Within r2SCANh, ZnAl2ZrN4 in Pm, monoclinic is found to have a theoretical direct band gap of 3.688 eV.
Within r2SCAN+D3(BJ)-ATM, Y2VAsO8 in I-4m2, tetragonal is found to have a theoretical direct band gap of 3.837 eV.
Within LDA+U, ilmenite-type ZnGeO3 in R-3 (+2.4% biaxial strain in the (0001) plane) is found to have a theoretical direct band gap of 2.360 eV.
Within HSE06, ordered PbS0.8Te0.2 in R-3m, rhombohedral (ε_biax = +2% in the (11-20) plane) is found to have a theoretical direct band gap of 0.959 eV, a strain energy of 6.649 meV per atom and an average in-plane stress (σxx + σyy)/2 (tensile > 0) of 1.842 GPa.